rhombohedral InAl3SbAs3 in R3m, no. 160 was studied in MACE-MPA-0 (machine-learned potential), where its atomic volume equals 26.1 Å³/atom.
Within PBE, monoclinic ordered Ge0.5Si0.5O2 in C2, no. 5 (fixed SnSiO4 cell) is found to have an avg. NN distance rNN of 1.669 Å and an average of the 4 shortest interatomic distances from the Ge site of 1.759 Å.
orthorhombic HAuO2 in Pnnm, no. 58 (10 GPa) was studied in SCAN, where its DOS near EF (about ±0.2 eV) equals 0.374 states/eV per atom.
ZnF2 in P3121 was studied in PBEsol, where its low-frequency dielectric constant equals 6.5.